Compound  Space group  Case  Functional  Remark  Result
tetragonal YGe2NbO8  I-4m2  substitutional Bi on the Ge site (site 1 of 2), 1 out of 6  PBE0  doubtful: the k-mesh, or the interpolation on it, may be too coarse  calculated widest gap near the Fermi level 1.045 eV; net spin moment of the cell 0.500 μB; largest spin moment on one atom 0.080 μB
tetragonal IrRhNi2  I-4m2  substitutional Pd on the Ir site, 1 out of 9  HSE06  -  density of states within about 0.4 eV of the Fermi level 0.779 states/eV per atom
trigonal La3Cu8Zn  P3m1  neutral Cu-site vacancy (next to 6 Cu, 5 La and 1 Zn), 36-atom cell, μ_i = μ_i(pure element)  PET-OMat-S (machine-learned potential)  -  formation energy 0.87 eV
orthorhombic Ga2GeO5  Pnnm  substitutional C on the Ga site (5-fold site), 1 out of 8  TASK  -  calculated gap between filled and empty levels 0.000 eV
VHfTaC3  I4mm  (110) surface, 6.6 Å film  SevenNet-l3i5 (machine-learned potential)  -  surface energy 1.78 J/m2
SrCa3Rh2Ag2N2  Fmmm  -  r²SCAN  -  formation energy -0.58 eV/atom
monoclinic Mn3FeP2  Pm  substitutional Cu on the Fe site, 1 out of 4  EV93  doubtful  density of states within about 0.4 eV of the Fermi level 0.742 states/eV per atom; spin polarisation near the Fermi level 0.10 %; net spin moment of the cell 1.492 μB; largest spin moment on one atom 3.274 μB
blue gold (AuIn2)  -  substitutional Ni on the In site, 1 out of 16  HSE06  doubtful: it includes the strain energy of another functional's geometry  substitution energy 1.54 eV
CaBi2F8  -  (100) film, thickness ≈ 8 Å, indices referred to the ordered cell  GGA-PBEsol  -  ionization energy 8.21 eV
orthorhombic ordered YPt5Al0.5Ga1.5  Amm2  -  PET-OMAD-S (machine-learned potential)  -  formation energy -0.89 eV/atom
hexagonal Hf4AlC2Se (11-20)  P-6m2  film thickness 8.3 Å  HSE06  -  work function 3.39 eV
ordered Hf0.75Zr0.25Se0.25Te1.75  -  substitutional Bi on the Hf site (site 1 of 3) in a sheet, 1 out of 12  BEEF-vdW  doubtful  work function 5.22 eV